We ran DD-RSH-CAM on Cd_Ga in CuAu-ordered Ga0.5Al0.5As [P-4m2] (ordered alloy) and found that its distance between Cd and its nearest neighbor As in the 0 charge state is 2.59 angstrom, its off-centre displacement of the Cd atom at charge 0 is 0.01 angstrom, its distance between Cd and its nearest neighbor As in the -1 charge state is 2.59 angstrom and its off-centre displacement of the Cd atom at charge -1 is 0.01 angstrom.
When Cd_Ga in ZB GaAs is calculated with hybrid DFT (HSE06), the distance between Cd and its nearest neighbor As in the 0 charge state is 2.55 angstrom, the off-centre displacement of the Cd atom at charge 0 is 0.02 angstrom, the distance between Cd and its nearest neighbor As in the -1 charge state is 2.54 angstrom and the off-centre displacement of the Cd atom at charge -1 is 0.03 angstrom.